Calculated properties

B2 Ni1 Ta2 (P4/mbm, No. 127); r²SCAN; real part of the dielectric function at 633 nm 7.2; imaginary dielectric function ε_2(633 nm) 19
Al1 Ga12 Mg3 (P4/mmm, No. 123); r²SCAN; real part of the dielectric function at 633 nm -52; imaginary dielectric function ε_2(633 nm) 22
Cu1 La6 Se5 (C2/m, No. 12); r²SCAN+rVV10; real part of the dielectric function at 633 nm -2.1; imaginary dielectric function ε_2(633 nm) 3.5
palladium ditelluride (Pa-3, No. 205); r²SCAN; real part of the dielectric function at 633 nm -6.5; imaginary dielectric function ε_2(633 nm) 18
Ir2 Tc1 W1 (Cmcm, No. 63); r²SCAN; real part of the dielectric function at 633 nm 18; imaginary dielectric function ε_2(633 nm) 30
PtCu2 (C2/m); r²SCAN; real part of the dielectric function at 633 nm -9.8; imaginary dielectric function ε_2(633 nm) 22
N3 Sc1 Zr2 (Immm, No. 71); r²SCAN; real part of the dielectric function at 633 nm -8.7; imaginary dielectric function ε_2(633 nm) 1.5
Ge4 Ni4 Sc2 Zr1 (Immm, No. 71); r²SCAN; real part of the dielectric function at 633 nm 6.7; imaginary dielectric function ε_2(633 nm) 19
B4 Ti1 Zr1 (Immm, No. 71); r²SCAN; real part of the dielectric function at 633 nm 1.2; imaginary dielectric function ε_2(633 nm) 23
Ni2 Pt1 Zr1 (P4/mmm, No. 123); r²SCAN; real part of the dielectric function at 633 nm 15; imaginary dielectric function ε_2(633 nm) 45
Au3 Ge1 La2 Zn4 (P-4m2, No. 115); r²SCAN; real part of the dielectric function at 633 nm -8.4; imaginary dielectric function ε_2(633 nm) 18
H1 N1 U1 (R-3m, No. 166); r²SCAN; real part of the dielectric function at 633 nm 3.9; imaginary dielectric function ε_2(633 nm) 3.5
Ga1 Ni1 Pd1 Zn1 (P4mm, No. 99); r²SCAN; real part of the dielectric function at 633 nm -4.9; imaginary dielectric function ε_2(633 nm) 9.6
Au5 Bi2 Ge2 (C2/m, No. 12); r²SCAN; real part of the dielectric function at 633 nm -9.1; imaginary dielectric function ε_2(633 nm) 26
Au3 Pt5 (Pmmm, No. 47); r²SCAN; real part of the dielectric function at 633 nm -16; imaginary dielectric function ε_2(633 nm) 18
Ce2 O6 Pa1 (P-3m1, No. 164); r²SCAN; real part of the dielectric function at 633 nm 5.6; imaginary dielectric function ε_2(633 nm) 0.21